Simulation summary

According to r²SCAN, GeSi7O16 (P3121) has a phonon cutoff frequency of 1223 cm-1, a frequency of the uppermost LO branch as q → 0 of 1223 cm-1, a phonon band center of 549 cm-1, a Debye temperature θD from the average phonon frequency of 1053 K, a largest phonon DOS gap of 159 cm-1 and an E_ZPE of 102.1 meV/atom. According to r2SCAN+U, modified pyrochlore RbFe2F6 has a phonon cutoff frequency of 581 cm-1, a phonon band center of 246 cm-1, a Debye temperature θD from the average phonon frequency of 472 K, a largest phonon DOS gap of 0 cm-1, an E_ZPE of 45.8 meV/atom and a specific heat at constant volume at 298 K of 0.624 J/g·K.